First-principles data

formula, space group, system, method, calculated smallest direct gap [eV]
MgZnAl4O8, F-43m, +2.4% biaxial strain in the (001) plane, PBE, 4.083